Computed values

bare Mo(110) surface relative to amorphous SiO2 with 4.1 OH nm⁻², initial uptake of MoCl5 after the inhibitor benzenethiol (100 Pa; a layer with a one-molecule gap in each cell wherever it stays), precursor gas at 10 Pa | transition-state theory on r2SCAN+rVV10 (no better than guessing on published processes) (remark: this method missed its lab check on sticking probabilities; first steps on ideal surfaces, not a film's selectivity; one patch of a glass that a learned potential made; the slab has a lower form; this approach missed its lab check on selectivity; uptake on Mo(110) may be too high; uptake on SiO2 may be too low) | log10 of the uptake rate on Mo(110) over that on SiO2 (250 °C) 1.0 | log10 of the uptake rate on Mo(110) over that on SiO2 (400 °C) 1.8 | log10 of the uptake rate on Mo(110) over that on SiO2 (550 °C) 2.2
Ba7Al13 in P-3m1, r2SCAN structure | LAK | ballistic conductance per area (across the (0001) plane) 0.0970 ×10¹⁵ S/m² | ballistic conductance per area (across the (10-10) plane) 0.254 ×10¹⁵ S/m² | ballistic conductance per area (across the (11-20) plane) 0.251 ×10¹⁵ S/m² | ballistic conductance per area (across the (10-11) plane) 0.248 ×10¹⁵ S/m²
surface decomposition of CH3CH* to CH2CH* + H* on the Si termination of TiSi2(111) in the C54 phase | rev-vdW-DF2 (remark: this method missed its lab check) | activation barrier from the adsorbed reactant 0.63 eV
HfSiO4 in #141, Ru-on-Hf substitution | HSE06 hybrid DFT | distance from the Ru atom to its nearest neighbour, O (charge +2) 1.94 Å | displacement of the Ru atom from the lattice site (charge +2) 0.15 Å | distance from the Ru atom to its nearest neighbour, O (charge +1) 1.97 Å | displacement of the Ru atom from the lattice site (charge +1) 0.31 Å | distance from the Ru atom to its nearest neighbour, O (charge 0) 1.99 Å | displacement of the Ru atom from the lattice site (charge 0) 0.37 Å
N dangling bond (backed by three Ga) with added H near the interface of Si3N4 on the polar faces of Al0.25Ga0.75N, Si3N4/Al0.25Ga0.75N interface 2, nitrogen-polar (000-1) orientation of the Al0.25Ga0.75N, 1.0 Å into the Al0.25Ga0.75N | HISS (remark: one site in one model; a lower structure may be missing; not checked against measurements) | passivation reaction energy (negative if exothermic) exchanging atoms with H2 molecules (Fermi level at mid-gap of Al0.25Ga0.75N) -2.27 eV
aluminum (100) surface, bare before adsorption, with 0.8 × 10¹⁴ O atoms/cm² adsorbed, reaction H2O(g) → O(surface) + H2(g), in-plane supercell area: 1.27 nm2 | r2SCAN+rVV10 (remark: this method missed its lab check; a rebuilt layer, which a real surface needn't reach) | mean reaction energy (from zero up to this coverage) -1.60 eV
InGaZnO4 in a low-density amorphous state at 4.75 g/cm³, Ga atom (bonded to 4 O and 1 H; to 4 O without the defect; 2.00 Å from the defect) at interstitial H (charge -1; as H on metal; nearest metals Ga at 1.6 Å, Ga at 2.0 Å, Ga at 2.8 Å, Zn at 3.3 Å and In at 3.4 Å) | LAK on r2SCAN geometries (remark: such values missed their lab check; a learned potential made the glass; usually not the lowest form at this charge) | quadrupole coupling C_Q of ⁷¹Ga -16.6 MHz
m-ZrO2 (-111) slab in vacuum (P21/c, 6 cation layers), 44 Å² surface cell, 2 H2O added to each of the top and bottom faces | r2SCAN+rVV10 (remark: not checked against measurements) | effective coordination number in cation layer 1 (counted from the surface, mean of both faces) 6.5 | effective coordination number in cation layer 2 (counted from the surface, mean of both faces) 6.7 | effective coordination number in cation layer 3 (counted from the surface, mean of both faces) 6.7
Ir3 adsorbed on NH2-terminated α-cristobalite SiO2(101) with 4.9 groups per nm², lowest-energy non-flat-lying structure | r2SCAN+rVV10 (remark: may include a change of the surface itself; the surface is metastable, as it has a lower form) | shortest Ir-Ir distance within the cluster 2.35 Å | shortest distance to a surface N atom 2.16 Å | net Bader charge on the cluster -0.22 e | net Hirshfeld spin moment on the cluster 3.0 μB | adhesion energy against the free cluster frozen in this shape (positive if bound) 3.34 eV
cadmium–barium neutral-atom pair in isolation, positive sign corresponds to δ+ on Ba, lowest electronic state obtained | scalar-relativistic r2SCAN | dipole moment (1.4 Å apart) 7.29 D | dipole moment (1.5 Å apart) 7.65 D | dipole moment (1.6 Å apart) 7.83 D | dipole moment (1.8 Å apart) 7.89 D | dipole moment (2 Å apart) 7.83 D | dipole moment (2.2 Å apart) 7.78 D
amorphous HfO2 with 6.7 OH/nm², reaction O-H* + Hf(NEtMe)4 → O-Hf(NEtMe)3* + HNEtMe (Hf(NEtMe)4 = tetrakis(ethylmethylamido)hafnium) at a full inhibitor layer of acetylacetone (enol) (bound by Hacac + OH* → C5H7O2* + H2O; 3.3 per nm²), lateral cell area 1.19 nm², under 10 Pa of gas | transition-state theory on optB88-vdW//r2SCAN+rVV10 (remark: not checked against measurements; a surface atom is drawn up, over an unknown barrier; an unconfirmed saddle; crowded by its periodic images; one patch of a glass that a learned potential made; with estimated vibrations) | Arrhenius activation energy of the reaction from the adsorbed state (250 °C) 1.90 eV | log10 of the rate constant of the reaction from the adsorbed state in s⁻¹ (250 °C) -9.0
alpha-Al2O3, complex formed by the Al vacancy and the O vacancy, charge-state-specific ground-state geometry | HSE06 hybrid DFT (remark: not checked against measurements) | transition level above valence band (+1/0) 1.23 eV | pressure coefficient of the transition level's height above the valence band (+1/0) -4 meV/GPa | pressure coefficient of the transition level's depth below the conduction band (+1/0) 55 meV/GPa
(0001) face of beta-Si3N4 bearing 6.0 NH2 and 6.0 NH species per square nanometre, C atom (in C3H12HfN3; bonded to 3 H and C) of the adsorbed product of the step N-Hf(NH2)(NEtMe)2* + NH3 → N-Hf(NH2)2(NEtMe)* + HNEtMe (earlier: Hf(NEtMe)4 binds at N-H and loses NEtMe as HNEtMe, then NH3 replaces the grafted group's NEtMe with NH2, releasing HNEtMe), coverage = 0.67/nm2 | HSE06 ΔSCF on r2SCAN+rVV10 geometries (remark: its lab check passed, but had no case like this; the product may have lower forms) | core-level C 1s binding energy (from the vacuum level of the adsorbate-free surface, calibrated to one measured line) 288.50 eV
gaseous WCl, name: tungsten monochloride | B2GP-PLYP-D3(BJ)//ωB97X-D3(BJ) (remark: not checked against measurements; includes a large, rough spin-orbit shift) | vertical ionization energy 8.02 eV | adiabatic ionization energy 7.84 eV | vertical electron affinity 1.50 eV | adiabatic electron affinity 1.55 eV | anion vertical detachment energy 1.61 eV
ZrSi in #63, C-on-Si substitution | PBEsol + defect scattering theory (remark: not checked against measurements) | residual resistivity in the dilute limit (averaged over directions) 6.77 μΩ cm per at.%
bare TiN(100), ordered monolayer of the phosphonic acid C12H11O3P (R-PO(OH)2 → RPO3H* + ½ H2, R = biphenyl-4-yl), 3.2 molecules per nm², 2 per cell | optB88-vdW on rev-vdW-DF2 geometries (remark: not checked against measurements; noisy by about 0.05 eV) | work function of the uncoated surface 3.19 eV